When the (001) facet of tetragonal PdHf2 (No. 140) is calculated with DFT-r2SCAN, the surface energy σ is 1.94 J m-2.
When orthorhombic potassium beryllium phosphate (No. 33) is calculated with DFT-HSE06, the computed band-gap energy is 7.21 eV.
We ran Boltzmann equation in r²SCAN+rVV10, with Ag's mass set to 63.5 on AgPN2 (I-42d) (temperature: 300, mass of: Ag, mass: 63.5) and found that its off-diagonal share of the phonon thermal conductivity at 300 K from r2SCAN Boltzmann transport with one atomic species assigned a different mass is 3.00 %, its four-phonon contribution to the total scattering rate of heat-carrying phonons at 300 K with one element's mass modified (BTE, r2SCAN) is 15.0 %, its mean free path above which phonons carry half of the heat at 300 K (Boltzmann transport equation, r²SCAN, altered mass for one element) is 119.1 nm, its lattice thermal conductivity along the a axis at 300 K from the Boltzmann transport equation in r2SCAN with the atomic mass of one element changed is 14.12 W m-1 K-1, its r2SCAN lattice thermal conductivity κ_lat in the b direction at 300 K from the Boltzmann transport equation with one element's mass altered is 14.12 W m-1 K-1 and its r²SCAN Boltzmann transport lattice thermal conductivity κ_lat along c at 300 K with an artificial mass for one element is 14.16 W m-1 K-1.
When HgBiAs (R3m) is calculated with rev-vdW-DF2, for its lowest face, the surface formation energy per unit area is 0.23 J m-2 and the electron work function is 4.52 eV.